* orthorhombic Cs2KNaOI2 (space group Immm): PET-OMat-S (machine-learned potential) volume 39.5 Å³/atom